Computed values

r²SCAN run on amorphous InGaZnO4 with a low mass density of 4.75 g cm⁻³, In atom (neighbours O at 2.12, 2.17, 2.21, 2.28 and 2.39 Å; H at 1.95 Å; nearest metal Ga at 3.07 Å; 1.95 Å from the defect) at an O vacancy holding two H (charge +1; as two H on metals; the missing O was bonded to 1 In and 3 Zn; nearest metals Zn at 1.8 Å, In at 2.0 Å, Zn at 2.1 Å, Zn at 3.0 Å and Zn at 3.1 Å) (remark: a learned potential made the glass; the structure isn't a minimum in HSE06; this form is never the stable one in HSE06) finished: net s spin on the atom (in its PAW sphere) = 0.007 electrons, net p spin on the atom (in its PAW sphere) = 0.010 electrons, net d spin on the atom (in its PAW sphere) = 0.004 electrons